First-principles data

According to B3LYP, 3C-silicon carbide in F-43m (biaxially strained by +3% in the (001) plane) has a calculated smallest direct gap of 6.287 eV. As measured, unstrained SiC (cubic, F-43m) has a smallest direct gap of 6.0 eV (300 K).

According to HSE06@PBE, Cd2SSe in Pm (uniaxially strained by -1% along [100]) has a calculated smallest direct gap of 1.617 eV.

According to DFT-PBEsol, α-LiAlO2 in R-3m (+2.4% biaxial strain in the (0001) plane, other dimensions held) has a calculated smallest direct gap of 5.829 eV.

According to GW (G0W0 from PBE), KLi2NaSe2 in P4mm (biaxially strained by +2% in the (001) plane) has a calculated smallest direct gap of 3.630 eV.

At the DFT-PBEsol level, Hf3O8Sn in P3m1 (biaxially strained by -2% in the (10-10) plane) shows a calculated smallest direct gap of 3.899 eV.

According to r2SCAN+D3(BJ), CdO2Sn in P4/nmm has a calculated smallest direct gap of 1.333 eV.

According to r2SCAN+D3(BJ)-ATM, Sr2ZrTiO6 in I4/m (+1% uniaxial strain along [001], other dimensions held) has a calculated smallest direct gap of 3.106 eV.

According to HSE06@PBE, AlBGa4N6 in P3m1 has a calculated smallest direct gap of 3.793 eV.